{"formula": "FeGaGe", "sg": "Fddd", "case": "u: 7.1, j: 0.4, double counting: fixed, bands: r2scan, kelvin: 600", "xc": "r²SCAN+DMFT at 600 K with U = 7.1 eV, J = 0.4 eV and a fixed double counting, paramagnetic", "DMFT spectral gap in the paramagnetic state [eV]": 0.0, "largest dynamically screened local magnetic moment along a single axis in the paramagnetic phase (DMFT) [Bohr magnetons]": 0.52, "largest instantaneous local magnetic moment along one axis from DMFT [Bohr magnetons]": 1.65}
{"formula": "La₄Ni₃Pb₄", "sg": "R3", "xc": "PBEsol+DMFT at 600 K with a fixed double counting, paramagnetic", "DMFT spectral gap in the paramagnetic state [eV]": 0.0, "DMFT mass enhancement": 1.11, "coefficient of the T-linear electronic heat capacity per formula unit in DMFT [mJ/(mol K²)]": 22.6, "largest instantaneous local magnetic moment along one axis from DMFT [Bohr magnetons]": 1.01, "largest dynamically screened local magnetic moment along a single axis in the paramagnetic phase (DMFT) [Bohr magnetons]": 0.10}
{"formula": "Co₄Fe₅Ge", "sg": "R3̄m", "case": "double counting: fixed, bands: r2scan, kelvin: 600", "xc": "r²SCAN+DMFT at 600 K with a fixed double counting, paramagnetic", "DMFT spectral gap in the paramagnetic state [eV]": 0.0, "largest dynamically screened local magnetic moment along a single axis in the paramagnetic phase (DMFT) [Bohr magnetons]": 2.43, "largest instantaneous local magnetic moment along one axis from DMFT [Bohr magnetons]": 2.68}
{"formula": "O'3-sodium nickel oxide", "case": "u: 13.0, double counting: following, bands: pbesol, kelvin: 600", "xc": "PBEsol+DMFT at 600 K with U = 13 eV, paramagnetic", "DMFT spectral gap in the paramagnetic state [eV]": 0.0, "largest dynamically screened local magnetic moment along a single axis in the paramagnetic phase (DMFT) [Bohr magnetons]": 1.05, "largest instantaneous local magnetic moment along one axis from DMFT [Bohr magnetons]": 1.40}
{"formula": "diiron silicide (Fe₂Si)", "sg": "P3̄m1", "xc": "r²SCAN+DMFT at 600 K with a fixed double counting, paramagnetic", "DMFT spectral gap in the paramagnetic state [eV]": 0.0, "largest instantaneous local magnetic moment along one axis from DMFT [Bohr magnetons]": 2.49}
{"formula": "B₄Mn₃W₃", "sg": "Amm2", "xc": "PBEsol+DMFT at 600 K with a fixed double counting, paramagnetic", "DMFT spectral gap in the paramagnetic state [eV]": 0.0, "largest instantaneous local magnetic moment along one axis from DMFT [Bohr magnetons]": 2.47, "largest dynamically screened local magnetic moment along a single axis in the paramagnetic phase (DMFT) [Bohr magnetons]": 1.64}
{"formula": "HfMn", "sg": "Fd3̄m", "xc": "PBEsol+DMFT at 600 K with a fixed double counting, paramagnetic", "DMFT spectral gap in the paramagnetic state [eV]": 0.0, "DMFT mass enhancement": 2.40, "coefficient of the T-linear electronic heat capacity per formula unit in DMFT [mJ/(mol K²)]": 19.1, "largest instantaneous local magnetic moment along one axis from DMFT [Bohr magnetons]": 2.58, "largest dynamically screened local magnetic moment along a single axis in the paramagnetic phase (DMFT) [Bohr magnetons]": 1.60}
{"formula": "Fe₆Ge₆Li", "sg": "P6/mmm", "case": "double counting: fixed, bands: pbesol, kelvin: 600", "xc": "PBEsol+DMFT at 600 K with a fixed double counting, paramagnetic", "DMFT spectral gap in the paramagnetic state [eV]": 0.0, "DMFT mass enhancement": 3.08, "coefficient of the T-linear electronic heat capacity per formula unit in DMFT [mJ/(mol K²)]": 220.7, "largest dynamically screened local magnetic moment along a single axis in the paramagnetic phase (DMFT) [Bohr magnetons]": 1.24, "largest instantaneous local magnetic moment along one axis from DMFT [Bohr magnetons]": 2.04}
{"formula": "CuMn₅S₈", "sg": "F4̄3m", "xc": "PBEsol+DMFT at 600 K with a fixed double counting, paramagnetic", "DMFT spectral gap in the paramagnetic state [eV]": 0.0, "largest instantaneous local magnetic moment along one axis from DMFT [Bohr magnetons]": 4.26, "long-lived local magnetic moment (DMFT) [Bohr magnetons]": 4.17}
{"formula": "Tb2W2C3", "sg": "C2/m", "xc": "PBEsol+DMFT at 600 K with a fixed double counting, paramagnetic", "remark": "4f levels left out; 4f moments left out", "DMFT spectral gap in the paramagnetic state [eV]": 0.0, "DMFT mass enhancement": 1.04, "coefficient of the T-linear electronic heat capacity per formula unit in DMFT [mJ/(mol K²)]": 4.2, "largest instantaneous local magnetic moment along one axis from DMFT [Bohr magnetons]": 1.70, "largest dynamically screened local magnetic moment along a single axis in the paramagnetic phase (DMFT) [Bohr magnetons]": 0.06}
{"formula": "Ge₄Nb₅", "sg": "Pnma", "xc": "PBEsol+DMFT at 600 K with a fixed double counting, paramagnetic", "DMFT spectral gap in the paramagnetic state [eV]": 0.0, "DMFT mass enhancement": 1.11, "coefficient of the T-linear electronic heat capacity per formula unit in DMFT [mJ/(mol K²)]": 15.0, "instantaneous local moment from dynamical mean-field theory [Bohr magnetons]": 1.746, "long-lived local magnetic moment (DMFT) [Bohr magnetons]": 0.11}
{"formula": "Fe₃Ga₂", "sg": "R3̄m", "case": "double counting: fixed, bands: pbesol, kelvin: 600", "xc": "PBEsol+DMFT at 600 K with a fixed double counting, paramagnetic", "DMFT spectral gap in the paramagnetic state [eV]": 0.0, "DMFT mass enhancement": 3.80, "coefficient of the T-linear electronic heat capacity per formula unit in DMFT [mJ/(mol K²)]": 98.9, "largest dynamically screened local magnetic moment along a single axis in the paramagnetic phase (DMFT) [Bohr magnetons]": 1.50, "largest instantaneous local magnetic moment along one axis from DMFT [Bohr magnetons]": 2.20}
{"formula": "CdMn₃Pd₁₂", "sg": "P4/mmm", "xc": "PBEsol+DMFT at 600 K with a fixed double counting, paramagnetic", "DMFT spectral gap in the paramagnetic state [eV]": 0.0, "largest instantaneous local magnetic moment along one axis from DMFT [Bohr magnetons]": 4.20, "long-lived local magnetic moment (DMFT) [Bohr magnetons]": 4.12}
{"formula": "Fe₄MnTi", "sg": "F4̄3m", "xc": "PBEsol+DMFT at 600 K with a fixed double counting, paramagnetic", "DMFT spectral gap in the paramagnetic state [eV]": 0.0, "largest instantaneous local magnetic moment along one axis from DMFT [Bohr magnetons]": 3.71, "largest dynamically screened local magnetic moment along a single axis in the paramagnetic phase (DMFT) [Bohr magnetons]": 3.55}
{"formula": "Ga₈Ni₃Y₃", "sg": "Cm", "xc": "r²SCAN+DMFT at 600 K with a fixed double counting, paramagnetic", "DMFT spectral gap in the paramagnetic state [eV]": 0.0, "DMFT mass enhancement": 1.10, "coefficient of the T-linear electronic heat capacity per formula unit in DMFT [mJ/(mol K²)]": 15.6, "largest instantaneous local magnetic moment along one axis from DMFT [Bohr magnetons]": 1.00, "largest dynamically screened local magnetic moment along a single axis in the paramagnetic phase (DMFT) [Bohr magnetons]": 0.00}
{"formula": "Ti3GaC2", "sg": "P63/mmc", "xc": "PBEsol+DMFT at 600 K with a fixed double counting, paramagnetic", "DMFT spectral gap in the paramagnetic state [eV]": 0.0, "DMFT mass enhancement": 1.11, "coefficient of the T-linear electronic heat capacity per formula unit in DMFT [mJ/(mol K²)]": 4.9, "largest instantaneous local magnetic moment along one axis from DMFT [Bohr magnetons]": 1.53, "largest dynamically screened local magnetic moment along a single axis in the paramagnetic phase (DMFT) [Bohr magnetons]": 0.06}